crystal & system & functional & remark & result \\
\hline
the reaction Ni(cyclo[CCHCHCHCH])* → Ni* + cyclo[CCHCHCHCH]* on Al/Ni-terminated NiAl(110) & - & optB88-vdW//rev-vdW-DF2 & this method puts whole depositions too far uphill & reaction energy at infinite separation of the adsorbed species 0.66 eV \\
clean C54-TiSi2(001) slab & surface Ti atom (bonded to 8 Si, and to Cl of the adsorbate; level with the adsorbate-free surface's top heavy atom; one of 3 alike) beside reacted SiCl4 (split into Cl3Si (on Si and Ti) and Cl (on Ti)), coverage 0.64 per nm² & r2SCAN on r2SCAN+rVV10 geometries & the thin slab distorts; the surface is metastable, as it has a lower form; other products may be lower & atoms-in-molecules (AIM) charge on Ti in the ground state 1.27 e; atoms-in-molecules (AIM) charge on Ti with the core vacancy present and its charge counted 0.86 e; initial-state Ti 2p3/2 CLS range over like atoms (max − min) 0.33 eV \\
the Rh adatom on fcc Rh(110) & ideal cut & RPBE & not checked against measurements & E^f with respect to bulk 0.48 eV \\
one Mo atom on free-standing monolayer 1H-MoS2 with one S vacancy in the top face, under 4% biaxial tensile strain & where it lands from below & r2SCAN+rVV10 & this method missed its lab check & z coordinate relative to the sheet's mid-plane -1.15 Å \\